First-principles data

* silver gallium aluminum sulfide Ag₂GaAlS₄ (I4̄): r2SCAN meta-GGA elastic tensor component C11 91.2 GPa, elastic tensor component C12 60.8 GPa, elastic tensor component C13 60.7 GPa, elastic tensor component C33 81.0 GPa, elastic tensor component C44 23.7 GPa, elastic tensor component C66 32.4 GPa
* Au2 Ba1 S4 Si1 (I222): r2SCAN+rVV10 and r2SCAN elastic tensor component C11 95.6 GPa, elastic tensor component C12 37.2 GPa, elastic tensor component C13 23.9 GPa, elastic tensor component C22 41.0 GPa, elastic tensor component C23 28.0 GPa, elastic tensor component C33 57.0 GPa
* barium copper zirconium sulfide BaCu₂ZrS₄ (I222): r2SCAN meta-GGA elastic tensor component C44 4.0 GPa, elastic tensor component C55 7.6 GPa, elastic tensor component C66 22.8 GPa
* O8 Si1 Zr3 (I4̄2m): r2SCAN meta-GGA elastic tensor component C11 367 GPa, elastic tensor component C12 233 GPa, elastic tensor component C13 131 GPa, elastic tensor component C33 353 GPa, elastic tensor component C44 6.3 GPa, elastic tensor component C66 109 GPa
* sodium platinum fluoride Na₂PtF₆ (P321): r2SCAN meta-GGA elastic tensor component C11 54.0 GPa, elastic tensor component C12 28.2 GPa, elastic tensor component C13 29.2 GPa, elastic tensor component C33 35.6 GPa, elastic tensor component C44 16.4 GPa, elastic tensor component C14 -0.3 GPa
* CaLaAl3O7 (P21): r2SCAN meta-GGA elastic tensor component C46 3.6 GPa
* copper zinc hafnium sulfide Cu₂ZnHfS₄ (I4̄2m): r2SCAN meta-GGA elastic tensor component C11 102 GPa, elastic tensor component C12 77.6 GPa, elastic tensor component C13 68.3 GPa, elastic tensor component C33 97.5 GPa, elastic tensor component C44 25.4 GPa, elastic tensor component C66 33.2 GPa
* zinc chromium tin oxide ZnCr₂SnO₆ (R3): r2SCAN+U and HSE06 elastic tensor component C15 6.1 GPa
* barium scandium aluminum telluride Ba₂ScAlTe₅ (Cmc2₁): r2SCAN+rVV10 and r2SCAN elastic tensor component C44 12.6 GPa, elastic tensor component C55 31.2 GPa, elastic tensor component C66 21.8 GPa
* SiS (Cmc21): r2SCAN+rVV10 and r2SCAN elastic tensor component C44 9.8 GPa, elastic tensor component C55 16.9 GPa, elastic tensor component C66 18.2 GPa
* Co1 Cu1 O6 Te1 (Pc): r2SCAN+U and HSE06 elastic tensor component C44 127 GPa, elastic tensor component C55 124 GPa, elastic tensor component C66 196 GPa, elastic tensor component C15 1.7 GPa, elastic tensor component C25 0.6 GPa, elastic tensor component C35 0.4 GPa
* F11 Fe6 O1 (Cm): r2SCAN+U and HSE06 elastic tensor component C44 26.8 GPa, elastic tensor component C55 53.1 GPa, elastic tensor component C66 27.8 GPa, elastic tensor component C15 -8.3 GPa, elastic tensor component C25 32.8 GPa, elastic tensor component C35 -9.1 GPa
* zinc cobalt aluminum oxide Zn₃CoAl₈O₁₆ (P4̄m2): r2SCAN+U and HSE06 elastic tensor component C11 382 GPa, elastic tensor component C12 88.7 GPa, elastic tensor component C13 168 GPa, elastic tensor component C33 303 GPa, elastic tensor component C44 147 GPa, elastic tensor component C66 67.6 GPa
* MgZn2Se3 (Cc): r2SCAN meta-GGA elastic tensor component C11 98.4 GPa, elastic tensor component C12 43.7 GPa, elastic tensor component C13 36.2 GPa, elastic tensor component C22 98.7 GPa, elastic tensor component C23 37.1 GPa, elastic tensor component C33 104 GPa
* Rb2Se3 (Cmc21): r2SCAN+rVV10 and r2SCAN elastic tensor component C44 8.8 GPa, elastic tensor component C55 12.7 GPa, elastic tensor component C66 11.8 GPa
* As1 Rh1 S1 (P2₁3): r2SCAN meta-GGA elastic tensor component C11 339 GPa, elastic tensor component C12 64.3 GPa, elastic tensor component C44 83.9 GPa
* Ga4 Sb2 Se1 Sn1 (I4̄2m): r2SCAN+rVV10 and r2SCAN elastic tensor component C11 82.2 GPa, elastic tensor component C12 40.7 GPa, elastic tensor component C13 38.6 GPa, elastic tensor component C33 81.6 GPa, elastic tensor component C44 39.6 GPa, elastic tensor component C66 42.1 GPa
* N12 O1 P6 Zn4 (I4̄3m): r2SCAN meta-GGA elastic tensor component C11 264 GPa, elastic tensor component C12 122 GPa, elastic tensor component C44 108 GPa
* CuBS2 (I-42d): r2SCAN meta-GGA elastic tensor component C11 189 GPa, elastic tensor component C12 89.1 GPa, elastic tensor component C13 93.8 GPa, elastic tensor component C33 180 GPa, elastic tensor component C44 87.7 GPa, elastic tensor component C66 96.5 GPa
* Al1 Cu1 Ge1 Se4 (I4̄): r2SCAN meta-GGA elastic tensor component C16 0.1 GPa
* C4 Mg3 O12 Sr1 (R32): r2SCAN meta-GGA elastic tensor component C11 212 GPa, elastic tensor component C12 101 GPa, elastic tensor component C13 62.1 GPa, elastic tensor component C33 124 GPa, elastic tensor component C44 38.3 GPa, elastic tensor component C14 21.6 GPa
* ZrPtSn (F-43m): r2SCAN meta-GGA elastic tensor component C11 228 GPa, elastic tensor component C12 106 GPa, elastic tensor component C44 77.4 GPa
* strontium magnesium titanium nitride SrMg₃TiN₄ (Cm): r2SCAN meta-GGA elastic tensor component C44 60.1 GPa, elastic tensor component C55 84.0 GPa, elastic tensor component C66 75.7 GPa, elastic tensor component C15 3.2 GPa, elastic tensor component C25 -0.7 GPa, elastic tensor component C35 5.1 GPa
* Ag2 Se1 Sr1 Te1 (P3m1): r2SCAN+rVV10 and r2SCAN elastic tensor component C11 77.4 GPa, elastic tensor component C12 39.3 GPa, elastic tensor component C13 36.5 GPa, elastic tensor component C33 76.3 GPa, elastic tensor component C44 5.0 GPa, elastic tensor component C14 0.4 GPa
* copper gallium iodide CuGaI₄ (I4̄): r2SCAN+rVV10 and r2SCAN elastic tensor component C11 21.7 GPa, elastic tensor component C12 6.3 GPa, elastic tensor component C13 13.8 GPa, elastic tensor component C33 27.6 GPa, elastic tensor component C44 15.8 GPa, elastic tensor component C66 9.8 GPa
* barium calcium yttrium oxide BaCa₂Y₆O₁₂ (P6̄): r2SCAN meta-GGA elastic tensor component C11 206 GPa, elastic tensor component C12 73.6 GPa, elastic tensor component C13 78.6 GPa, elastic tensor component C33 285 GPa, elastic tensor component C44 56.1 GPa
* tantalum vanadium oxide Ta₉VO₂₅ (I4̄): r2SCAN meta-GGA elastic tensor component C16 -67.2 GPa
* B3 Ca4 Na1 O9 (Ama2): r2SCAN meta-GGA elastic tensor component C11 186 GPa, elastic tensor component C12 68.5 GPa, elastic tensor component C13 71.6 GPa, elastic tensor component C22 137 GPa, elastic tensor component C23 52.7 GPa, elastic tensor component C33 185 GPa
* NdAl3(BO3)4 (R32): r2SCAN meta-GGA elastic tensor component C11 400 GPa, elastic tensor component C12 210 GPa, elastic tensor component C13 105 GPa, elastic tensor component C33 257 GPa, elastic tensor component C44 74.7 GPa, elastic tensor component C14 22.8 GPa
* Cd1 Cu2 Ge1 S2 Te2 (C2): r2SCAN meta-GGA elastic tensor component C46 0.4 GPa
* scandium titanium oxide Sc₂Ti₄O₉ (Cc): r2SCAN+U and HSE06 elastic tensor component C44 86.6 GPa, elastic tensor component C55 78.0 GPa, elastic tensor component C66 75.1 GPa, elastic tensor component C15 1.1 GPa, elastic tensor component C25 5.5 GPa, elastic tensor component C35 4.4 GPa
* Mn1 O2 Se2 Y2 (P4̄m2): r2SCAN and HSE06 elastic tensor component C11 169 GPa, elastic tensor component C12 43.3 GPa, elastic tensor component C13 43.9 GPa, elastic tensor component C33 110 GPa, elastic tensor component C44 25.4 GPa, elastic tensor component C66 47.9 GPa